| Formula | Method | Remark | Segregation energy of the defect from the IrAl lattice interior (negative = trapped at the boundary) [eV] |
|---|---|---|---|
| diffusion of the pair of substitutional Ag and a vacancy on Al sites along the Σ5 (310)[001] symmetric tilt grain boundary in CsCl-type IrAl | RPBE | not checked against measurements | -0.57 |